According to CCSD(T)//PBE0-D3(BJ), the gas-phase reaction NiF2 + H2 → NiHF + HF (remark: not checked against measurements; the saddle lies below the separated products; the program warned about an electronic state; oxidative addition wasn't searched) has a one-step enthalpic barrier at 298 K, measured from the isolated reactants of 87.1 kJ/mol.